First-principles data

| Crystal | Case | Method | Remark | ΔE_mix vs. isostructural 2D ScSbSe2Te and 2D ScSbSe2S [meV per atom] |
|---|---|---|---|---|
| Sc2Sb2Se4TeS | two-dimensional crystal | PBEsol | doubtful: the cell and its end members may not have kept one structure | -1.767 |